We ran r2SCAN+rVV10 with HSE06 band edges on a F4̄3m InP(110)/Fddd Ag₂SeO₄(011) stack and found that its ΔEv (InP relative to Ag₂SeO₄) is 1.43 eV and its ΔEc (InP relative to Ag₂SeO₄) is 0.776 eV. We ran r2SCAN+rVV10 on the Pnma SrZrO₃(001)/Pnma CaZrO₃(001) interface, fit 3 and found that its W_sep is 2.97 J m⁻², its shortest interatomic distance across the interface is 2.09 Å and its interface dipole potential is 0.147 eV. When an amorphous Ta₀.₉Zr₀.₁O₂.₄₅ gate dielectric on 4H-SiC is calculated with dielectric-dependent PBE0 (remark: a learned potential made the glass), the calculated gate dielectric bandgap is 5.62 eV. We ran r2SCAN+rVV10 with HSE06 band edges on an Im3̄m Nb(100) contact to Fm3̄m MgO(100) (remark: this method failed a lab check: a barrier's change between two metals on one substrate) and found that its Schottky barrier height for electrons is 2.05 eV and its Schottky barrier height for holes is 4.64 eV. We ran r2SCAN+rVV10 on the Fm3̄m NaBr(110)/Pnma SnSe(100) interface and found that its W_sep is 0.299 J m⁻², its shortest interatomic distance across the interface is 3.11 Å and its interface dipole potential is 0.0296 eV. When the Fm3̄m LaS(100)/Pm3̄m RuAl(110) interface, fit 2 is calculated with r2SCAN+rVV10, the W_sep is 2.34 J m⁻², the shortest interatomic distance across the interface is 2.49 Å and the contact potential difference Φ(LaS) − Φ(RuAl) is -2.80 eV. We ran r2SCAN+rVV10 on P6/mmm LaCu2(10-11) on P63mc AlN(10-10) and found that its shortest interatomic distance across the interface is 1.96 Å and its interface dipole potential is -0.751 eV. We ran r2SCAN+rVV10 on the Pm3̄m MgAu(110)/P4̄m2 CdZnTe₂(100) [zincblende (110)] interface and found that its shortest interatomic distance across the interface is 2.76 Å and its interface dipole potential is -0.420 eV. We ran DFT (r2SCAN) on Ta2FeCoSb2 (P-4m2) (partner: sapphire(0001), face: (1 0 1)) and found that its r2SCAN work of adhesion Wad to α-Al₂O₃(0001) is 1.90 J m⁻² and its wetting ratio on sapphire(0001) (r2SCAN) is 0.65. We ran r2SCAN+rVV10 with HSE06 band edges on a F4̄3m AlAs(110)/Fm3̄m PbS(100) stack and found that its ΔEv (AlAs relative to PbS) is -0.182 eV and its ΔEc (AlAs relative to PbS) is 1.35 eV. When the P4₂/mnm MoO₂(100)/P3̄m1 MgI₂(0001) interface, fit 2 is calculated with r2SCAN+rVV10 (remark: this method failed a lab check: work of separation), the W_sep is 0.255 J m⁻². We ran a learned potential, on a structure that it relaxed and DFT didn't on ScAlO3 perovskite (Pnma) (partner: Ni(111), face: (0 1 1)) and found that its Wad on Ni(111) (MLIP energies and geometry, not DFT-relaxed) is 1.13 J m⁻². We ran r2SCAN+rVV10 with HSE06 band edges on a Fm3̄m LiCl(100)/P4₂/nmc HfO₂(100) stack, fit 3 and found that its ΔEv (LiCl relative to HfO₂) is 0.299 eV and its ΔEc (LiCl relative to HfO₂) is 1.89 eV. We ran r2SCAN+rVV10 with HSE06 band edges on a R3̄m MgCN₂(011̄2)/P2₁/c TaON(100) stack and found that its ΔEv (MgCN₂ relative to TaON) is 0.404 eV and its ΔEc (MgCN₂ relative to TaON) is 2.35 eV. We ran r2SCAN+rVV10 with HSE06 band edges on a Pm3̄m BaZrO₃(100)/Fm3̄m PbS(100) stack and found that its ΔEv (BaZrO₃ relative to PbS) is -2.33 eV and its ΔEc (BaZrO₃ relative to PbS) is 1.90 eV. We ran r2SCAN+rVV10 with HSE06 band edges on an I4/mmm Sr₂ZnN₂(001)/R3m MoS₂(0001) stack and found that its ΔEv (Sr₂ZnN₂ relative to MoS₂) is 0.666 eV and its ΔEc (Sr₂ZnN₂ relative to MoS₂) is 0.876 eV. When Ba₃SrPb₂Ti₂O₁₂ (R3̄) is calculated with hybrid DFT (HSE06), the calculated Eg (with SOC) is 3.09 eV. We ran r2SCAN+rVV10 on the Fm3̄m Pt(111)/Im3̄m V(111) interface and found that its W_sep is 5.79 J m⁻², its shortest interatomic distance across the interface is 2.46 Å and its contact potential difference Φ(Pt) − Φ(V) is 1.97 eV. When the Im3̄m Li(100)/Pnnm Zr₂Se(110) interface, fit 3 is calculated with r2SCAN+rVV10, the W_sep is 1.50 J m⁻², the shortest interatomic distance across the interface is 2.46 Å and the contact potential difference Φ(Li) − Φ(Zr₂Se) is -0.490 eV. When the Mg₂Pd₈P (100) surface (P4/mmm) is calculated with DFT (r2SCAN), the E_surf is 1.6 J m⁻². When the Fm3̄m CdF₂(110)/P3₂21 SiO₂(101̄0) interface is calculated with r2SCAN+rVV10, the shortest interatomic distance across the interface is 1.60 Å. We ran HSE06+SOC on the AlGaN (Al fraction 0.1875)/InGaN (In fraction 0.25) heterojunction, strained to GaN (0001) (remark: this method failed a lab check: barrier for holes) and found that its ΔEv (Al₀.₁₈₇₅Ga₀.₈₁₂₅N relative to In₀.₂₅Ga₀.₇₅N) is -0.410 eV. We ran r2SCAN+rVV10 on the Pnma LaLuO₃(001)/I4/m Ba₂CaWO₆(112) interface and found that its W_sep is 2.62 J m⁻², its shortest interatomic distance across the interface is 1.96 Å and its interface dipole potential is -0.381 eV. When the Fm3̄m KCl(110)/P4̄m2 CdZnTe₂(100) [zincblende (110)] interface, fit 4 is calculated with r2SCAN+rVV10, the W_sep is 0.532 J m⁻², the shortest interatomic distance across the interface is 2.66 Å and the interface dipole potential is -1.76 eV.